First-principles data

| formula | space group | case | functional | remark | result |
|---|---|---|---|---|---|
| MoC | P-6m2 | Bi on C's site | r2SCAN | - | Bader charge of Bi -0.03 e; magnetic moment of Bi 0 μB; relaxation volume 21.9 Å³; shortest Bi-Mo distance 2.45 Å; shortest Bi-C distance 2.85 Å |
| cubic Y2O3 | Ia-3 | Bi on Y's site, charge +2, on the Y site with 6 O at 2.28 Å, atom: Bi with 6 O at 2.14 Å, part of the defect | r2SCAN | - | Bader charge of Bi (ground state) 2.50 e |
| interstitial Bi in amorphous Hf41Si11N48 | - | relaxation started from the biggest holes in the network, averaged over sites | r2SCAN | a learned potential made the glass | Bader charge of Bi (at rest) -0.89 e; Bader volume of Bi (at rest) 31.6 Å³; magnetic moment of Bi (at rest) 0 μB; distance from Bi to its nearest atom (at rest) 2.72 Å |